First-principles data

Compound, Symmetry, Theory, Volume [Å^3/atom]
Sr3(AsO4)2, R-3m, r²SCAN+rVV10, 13.7
Be32TeSe31, "P-43m, no. 215", r2SCAN, 17.4
Mg2BaO3, "Immm, no. 71", r2SCAN, 13.2
BeP2, C2/c, r²SCAN+rVV10, 15.7